Calculated properties

Formula  Case  Functional  Remark  Arrhenius activation energy of the reaction from the adsorbed state at 250 °C [eV]  log k (base 10, k in s⁻¹) for the surface reaction from the adsorbed state at 250 °C  log10 of the reverse rate constant in s⁻¹ at 250 °C  Arrhenius activation energy for desorption of the gaseous product at 250 °C [eV]  Decadic logarithm of the rate constant for release of the gaseous product from the surface in s⁻¹ at 250 °C  log10 of the reactive sticking coefficient at 250 °C
a-SiO2 (4.1 OH/nm²)  reaction Mo(CO)6 → Mo(CO)5* + CO at a full inhibitor layer of (dimethylamino)trimethylsilane (bound by SiMe3(NMe2) + H* → SiC3H9* + C2H7N; 2.8 per nm²), less one molecule per cell,, cell footprint 1.45 nm², gas pressure set to 10 Pa  transition-state theory on rev-vdW-DF2//r2SCAN+rVV10  not checked against measurements; one patch of a glass that a learned potential made; the slab has a lower form; with estimated vibrations  1.44  -1.1  9.9  0.06  12.9  -13.8